| compound | case | functional | remark | initial-state O 1s core-level shift (CLS) from the mean O binding energy in the defect-free film [eV] | O 1s binding energy shift without final-state effects, relative to the same atom in the absence of the defect [eV] |
|---|---|---|---|---|---|
| amorphous InGaZnO4 (cooled at 270 K/ps) | O atom (bonded to 2 In and 1 Zn; 3.16 Å from the defect) at interstitial H (charge -1; as H on metal; nearest metals Zn at 1.7 Å, In at 1.9 Å, Ga at 2.9 Å, In at 3.1 Å and Ga at 3.5 Å) | r2SCAN meta-GGA | not checked against measurements; a learned potential made the glass; usually not the lowest form at this charge; includes a lasting rearrangement of the glass; without the cell's charged background, about 0.2 eV higher per unit of positive charge; with the core hole its sign may differ | -0.74 | 0.04 |